Computed values

* monoclinic Ni4RuCo3Si4 (Cm, no. 8): DFT-PBEsol magnetic moment per atom 0.06 Bohr magnetons per atom
* Fr3KBrCl3 (Amm2): DD-r²SCANH calculated min. direct gap 7.174 eV, median energy of optical transitions 13.60 eV
* Zr2AlC MAX phase (P63/mmc): DFT-PBEsol density of electronic states g(E) within roughly 0.2 eV on either side of the Fermi level 0.346 states/eV per atom, arithmetic mean of the Voigt and Reuss shear moduli 96.25 GPa, isotropic Young's modulus in the Voigt–Reuss–Hill (VRH) scheme 232.3 GPa, second-order elastic constant C11 274.1 GPa, second-order elastic constant C12 67.96 GPa, second-order elastic constant C13 67.60 GPa
* tetragonal Ir2Ti2Lu (I4/mmm, no. 139): DFT-PBEsol cell volume per atom 18.5 A^3/atom
* monoclinic Hf2S2SeTe (Pm, no. 6), Pm ordering, 60% unlike pairs: rVV10 cell volume per atom 25.7 A^3/atom
* triclinic AgV2O6 (P-1, no. 2): LDA+U maximum atom-resolved spin moment 0.185 μB
* tetragonal Sn3Sb (I-42d, no. 122): r²SCAN+rVV10 density of electronic states g(E) within roughly 0.2 eV on either side of the Fermi level 0.447 states/eV per atom
* cubic AgRuP (F-43m, no. 216): PET-OMat-S (machine-learned potential) cell volume per atom 15.7 A^3/atom
* tetragonal Sn2Cr (I4/mcm, no. 140): DFT-r2SCAN (remark: doubtful: it includes the strain energy of another functional's geometry) E_form 0.30 eV atom⁻¹
* Ni6CoSi7 (P4/mmm): DFT-PBEsol softest optical mode frequency at q = 0 (negative if unstable) 45.83 1/cm
* tetragonal MnRbP (P4/nmm, no. 129): DFT-HSE06 (remark: doubtful: this method may have relaxed the cell to another structure than the given one) calculated bandgap 0.00 eV
* trigonal Cd3MgSe3Te (P3m1, no. 156): PET-OMAD-S+D3(BJ) (machine-learned potential) arithmetic mean of the Voigt and Reuss shear moduli 11.94 GPa, isotropic Young's modulus in the Voigt–Reuss–Hill (VRH) scheme 33.17 GPa, second-order elastic constant C11 66.25 GPa, second-order elastic constant C12 44.80 GPa, second-order elastic constant C13 37.58 GPa, second-order elastic constant C33 76.84 GPa
* tetragonal In3AgAu3Sb2 (I-4m2, no. 119): PET-OMAD-S (machine-learned potential) cell volume per atom 23.4 A^3/atom
* Ta2NbB6 (R-3m): RPA@r²SCAN E_form -0.69 eV atom⁻¹
* orthorhombic CoTaSi (Pnma, no. 62): GAM E_form -1.01 eV atom⁻¹
* NiAgCuAl5 (P3m1): MACE-MPA-0 (machine-learned potential) E_form -0.17 eV atom⁻¹